First-principles data

Crystal & Space group & Case & Theory & Remark & Distance from nickel to the furthest atom in its first coordination sphere [angstrom] \\
\hline
Ni3Pt4CoSi8 & Pm & +1.6% uniaxial deformation along [001] & DFT-PBE & doubtful: the result may have an error that comes from the set-up or the analysis & 2.801 \\